DFT results

[DFT-r2SCAN] LuCoIn5 in P4/mmm: incompressibility = 79 GPa
[DFT-r2SCAN] cubic GaO4V in Fd-3m, no. 227: cell volume per atom = 11.5 Å³/atom
[DFT-r2SCAN] SrPt2Zn2 in I4/mmm, no spin: incompressibility = 100 GPa
[DFT-r2SCAN] orthorhombic AsBeTa in Pnma, no. 62: enthalpy of formation = -0.11 eV/atom